DFT results

Crystal, System, Theory, Remark, Result
reaction Al(N(CH₃)₂)* → Al* + N(CH₃)₂* on Al/Ru-terminated RuAl(110), -, optB88-vdW//rev-vdW-DF2, the same calculation in rev-vdW-DF2 missed its lab check, "intrinsic activation energy of the surface step, from the adsorbed reactant 0.81 eV"
the reactant complex of the gas-phase protolysis Pt(OH)Cl(CO)2 + H2O → Pt(OH)2(CO)2 + HCl, singlet, ωB97M-V//ωB97X-D3(BJ), not checked against measurements, "H_rel (298 K, separated reactants as zero) -33.0 kJ/mol"
amorphous 10:1:1 indium-gallium-zinc oxide, "Ga atom (neighbours O at 1.83, 1.85 and 1.87 Å; H at 1.63 Å; nearest metal Ga at 2.98 Å; 1.63 Å from the defect) at an O vacancy holding one H (charge +1; as H on metal; the missing O was bonded to 2 Ga and 1 Zn; nearest metals Ga at 1.8 Å, Zn at 1.9 Å, Ga at 2.8 Å, Ga at 3.2 Å and In at 3.5 Å)", r²SCAN, such values missed their lab check; a learned potential made the glass, C_Q (e²qQ/h) of ⁷¹Ga -6.7 MHz; electric field gradient asymmetry parameter 0.11
3C-GaP, "point defect Ga_P, charge -2, atom: P with 4 Ga at 2.33 to 2.39 Å, 3.9 Å from the defect", r2SCAN ΔSCF, "such values missed their lab check, which had only other elements; one k-point can split like atoms by about 0.3 eV", P 2p core-level shift relative to the perfect crystal -0.67 eV; initial-state P 2p binding-energy shift with respect to the pristine crystal -0.65 eV; screening contribution to the P 2p binding-energy shift with respect to the pristine crystal -0.02 eV